Calculated properties

Pb (Fm-3m), B step (close-packed, with a triangular microfacet) on the (111) surface, unreconstructed, one layer high, from the vicinal (332) surface with terraces 16.1 Å wide by r2SCAN+rVV10 on rescaled PBEsol geometries (remark: rough, as it depends on the slab's thickness; such dipoles came out smaller than the few measured ones) → dipole moment per step-edge period μ_step (positive for a work function decrease) -0.004 D